Simulation summary

When P at the Zr position (PZr) in HfZrO4 (hafnium zirconate) [P-1] (ordered phase of the alloy) is calculated with hybrid DFT (HSE06) (remark: this method missed its lab check), the highest stable charge state is 1 e and the lowest stable charge state q is -1 e.
We ran r²SCAN+rVV10//rev-vdW-DF2 on PH3* → PH2* + H* on the Ni/Si-terminated NiSi(010) surface (lattice parameters b < a < c) (remark: the same calculation in rev-vdW-DF2 missed its lab check) and found that its activation energy from the adsorbed reactant is 0.41 eV and its transition-state energy referenced to the vapor-phase reactant is -0.75 eV.
When a Cl atom (in Cl4Ta; bonded to Ta, and to Ir of the surface; Cl-Ta 2.79 Å, Cl-surface Ir 2.37 Å) of reacted TaCl5 (split into Cl4Ta (on Ir and O) and Cl (on Ir)) on Ir(111)-(2×2) with 0.25 ML of O in fcc sites (surface coverage 0.98 nm⁻²) is calculated with RPBE ΔSCF on r²SCAN+rVV10 geometries (remark: its lab check passed, but had no case like this; other products may be lower), the Cl 2p3/2 core-level binding energy (CLBE, Fermi-level reference, aligned to one measured peak) is 197.67 eV.
We ran r²SCAN-D4/SMD//B3LYP-D4 with no outer waters on the aqueous conversion of [Sr(C6H5O7)(H2O)5]⁻ (dodecahedral, singlet, ligand bound by 1 alcohol OH and 2 carboxyl O, protonated at coordinated alcohol O) to [Sr(C6H5O7)(H2O)5]⁻ (dodecahedral, singlet, ligand bound by 3 carboxyl O, protonated at alcohol O) (ligand, in any protonation state: citrate) (remark: not checked against measurements) and found that its standard Gibbs energy difference (products − reactants) at 25 °C is 8.4 kJ mol⁻¹.
When the dissociation step Mo(HCl)(NH2)(ad) → Mo(NH2)(ad) + HCl(ad) on β-Mo2N(001) with mixed Mo/N termination is calculated with harmonic transition-state theory on optB88-vdW//rev-vdW-DF2 (remark: the same calculation in rev-vdW-DF2 missed its lab check on barriers; only an estimate, as no saddle converged; further bonds break past the saddle), the log10 of the rate constant of the forward reaction in s⁻¹ at 200 °C is 9.7, the log10 of the rate constant of the forward reaction in s⁻¹ at 300 °C is 10.3, the log10 of the rate constant of the forward reaction in s⁻¹ at 400 °C is 10.7 and the log10 of the reverse rate coefficient in s⁻¹ per surface site at 300 °C, for unit coverages of the reacting species is 10.3.
We ran r²SCAN on r²SCAN+rVV10 geometries on one Kr atom in organosilicate glass (SiCOH) with CH3/Si = 1/3 (Si30C10O55H30 model) (lowest-energy site in one cell, centered 2.62 Å from the nearest atom of the pristine glass, shortest contact Kr–H 2.92 Å) (remark: not checked against measurements; the glass is a bond-switching model) and found that its incorporation energy E_inc (free-gas reference, negative means bound) is -0.04 eV.
We ran PBEsol ΔSCF on r²SCAN+rVV10 geometries on a surface Ru atom (bonded to 6 Al and 4 Ru, and to 2 Cl of the adsorbate; 0.2 Å above the adsorbate-free surface's top heavy atom) beside reacted MoCl5 (split into Cl4Mo (on Al and Ru) and Cl (on Al and Ru)) on bare RuAl(110) (coverage 1.00 per nm²) (remark: its lab check passed, but had no case like this; its calibration, in a metal, may not carry over; other products may be lower) and found that its Ru 3d5/2 core-level binding energy (CLBE, Fermi-level reference, aligned to one measured peak) is 278.81 eV.
We ran binary-encounter-Bethe (BEB) theory on Hartree-Fock orbitals with an ωB97M-V threshold on gaseous CH2FCHF (name: 1,2-difluoroethyl radical) and found that its σ_max (total electron-impact ionization) is 6.17 Å².
When atomic F adsorbed on Si-terminated Mo5Si3(110) is calculated with detailed balance with unit sticking on RPBE//rev-vdW-DF2 (remark: the same calculation in rev-vdW-DF2 missed its lab check on binding energies), the log10 k_des (s⁻¹) at 200 °C is -34.1, the log10 k_des (s⁻¹) at 300 °C is -25.6 and the log10 k_des (s⁻¹) at 400 °C is -19.7.
We ran RPBE on rescaled r²SCAN geometries on a freestanding (111) thin film (t = 0.41 nm) of Cu (copper) [Fm-3m] (2-layer slab at 300 K, current in the [1-21] direction) (remark: not checked against measurements) and found that its ballistic Landauer conductance per width is 6.30 G₀/nm, its area-specific ballistic conductance G_bal/A is 1.15 ×10¹⁵ S/m², its ballistic conductance per unit area relative to bulk is 1.07 and its bulk-normalized conductivity (CRTA, same τ as bulk) is 1.08.
We ran DFT (LDA) on wz-AlN with a cation-site Y concentration of 33.3% ((0001) layer biaxially strained by +3%, one Al32Y16N48 quasirandom cell, no configurational averaging) (remark: not checked against measurements) and found that its ε⊥^S (static, E ⊥ c) is 11.36 and its ε33^S (static) is 15.77.
When the gas-phase dissociation WF5(NEt2) → WF4(NEt2) + F is calculated with r²SCAN-D4//ωB97X-D3(BJ) (remark: not checked against measurements), the BDE at 0 K is 4.83 eV.
We ran hybrid DFT (HSE06) on a vacant Hf site (VHf) in HfSiO4 (hafnium(IV) silicate) [I4_1/amd] (charge -1, spin 1/2, about C1 symmetry, nucleus: O with 1 Si at 1.63 Å and 2 Hf at 2.11 to 2.33 Å, 2.74 Å from the atom with the most spin) (remark: this charge is never the stable one) and found that its isotropic hyperfine interaction with the oxygen-17 nucleus is -6.63 MHz, its anisotropic ¹⁷O hyperfine coupling constant b (A∥ = a + 2b) is -5.85 MHz, its eQV_zz/h at the ¹⁷O nucleus is 2.92 MHz, its EFG asymmetry parameter η is 0.89, its site spin magnetisation (Voronoi-cell integration) is 0.031 electrons and its PAW-sphere s spin population of the atom is 0.001 electrons.
When the aqueous cleavage of the Si-O bond of Si(OSi(OH)3)(OH)2-OSi(OH)3 (a cluster model of SiO2) by F⁻ (3 added explicit waters, c(etchant) = 1 mol/L, along the associative path) is calculated with ωB97M-V/SMD//B3LYP-D4 (remark: this method missed its lab check), the ΔE‡_elec(gas) contribution to ΔG‡ (25 °C) is 52.6 kJ mol⁻¹, the implicit-solvent correction to the activation free energy at 25 °C is -7.2 kJ mol⁻¹, the zero-point correction to the Gibbs free energy barrier at 25 °C is 3.1 kJ mol⁻¹, the thermal correction to ΔH‡ at 25 °C (ZPE not included) is -3.1 kJ mol⁻¹ and the entropic contribution (−TΔS‡) to the Gibbs free energy of activation at 25 °C is 7.3 kJ mol⁻¹.
We ran DFT (r2SCAN) on an O vacancy (charge +1) in amorphous Ga2O3 (remark: not checked against measurements; a learned potential made the glass; such forms are almost never the stable ones; some sites may ionize in a larger cell; some sites aren't minima in HSE06) and found that its σ of the entire EPR pattern (In, Ga and H hfs), avg. of 35 sites is 110.6 mT, its lowest root-mean-square width of the overall ESR hyperfine envelope from In, Ga and H nuclei among 35 sites is 55.1 mT, its maximum standard deviation of the full EPR spectrum due to In, Ga and H hyperfine coupling among 35 sites is 208.1 mT and its standard deviation (1σ) across 35 sites of the overall rms ESR linewidth from In, Ga and H hyperfine coupling is 37.7 mT.
When WHOCl3* + H* → WOCl3* + H2* on W(110) is calculated with RPBE//rev-vdW-DF2 (remark: the barrier may be far too high, as the path may not begin at the reactant's lowest pose; only an estimate, as no saddle converged), the activation energy relative to the separately adsorbed reactants is 0.91 eV.